formula & system & theory & remark & H–Ti nearest-neighbour bond length for charge +1 [Å] & distance of the H atom from the lattice site, charge +1 [Å] & H–Ti nearest-neighbour bond length for charge 0 [Å] & distance of the H atom from the lattice site, charge 0 [Å] \\
\hline
tetragonal BaTiO3 & H incorporated on the O sublattice (H(O)), Wyckoff 1b site, 2-fold coordinated by Ti, mean neighbour distance 2.05 Å & DD-RSH-CAM & the perfect host is probably unstable at 0 K & 2.05 & 0.05 & 2.05 & 0.06 \\